DFT results

r2SCAN meta-GGA predicts that Ta4AlGe (#97) has a resistivity from phonons at 300 K (in the basal plane) of 85.85 μΩ cm, a resistivity from phonons at 300 K (along c) of 30.34 μΩ cm, an electron-phonon coupling constant λ of 0.562 and an electrons' mean free path at 300 K of 3.064 nm. PET-OMat-S (machine-learned potential) gives NbNi5 (#216) a lowest optical phonon at the zone centre (negative if imaginary) of 73.47 cm⁻¹. DFT (PBEsol) gives MgGd3O (#166) a magnetic moment of 0.00 μB/atom. DFT (PBEsol) gives Zn2SbN3 (#36) (at the lattice parameters of Zn2PN3) a lowest optical phonon at the zone centre (negative if imaginary) of 53.07 cm⁻¹.